DFT (PBEsol) run on corundum V₂O₃ in R-3c finished: largest atomic spin magnetic moment = 1.018 μ_B [observed: ordered moment = 1.2 μB (for V)]
DFT-LDA run on CdZn2Se3 in P3m1, (11-20) surface, 6.1 Å film finished: calculated lowest direct bandgap = 1.689 eV